When wurtzite Zn0.67Mg0.33O with Na on 8.33% of the cation sites and compensating vacancies on 4.17% of the O sites (stress-free, one quasi-random Zn28Mg16Na4O46 cell, uniform polarization reversal through the layered hexagonal structure) is calculated with r²SCAN+rVV10, the transition-state cell volume normalised by the number of cation sites is 23.21 Å3, the ratio of lattice constants c/a at the transition state is 1.354 and the calculated bandgap (at the transition state) is 1.5 eV.
We ran DD-r²SCAN + one-dimensional multiphonon theory with HSE06 coupling on the Ge<sub>Si</sub>-Na<sub>i</sub> associate in alpha-quartz SiO<sub>2</sub> (net spin 0 μB at charge +1 and 1 μB at charge 0, in a metastable form at charge 0) (remark: one charge is never the lowest (negative U); the carrier changes its orbital on the way; from an extrapolated curve; near or past the s-wave limit, so it only shows fast capture; such values missed their lab check badly, and real capture can be far faster) and found that its direct multiphonon-emission cross section for conduction-band electron capture at room temperature, q = +1 is 6.9e-12 cm².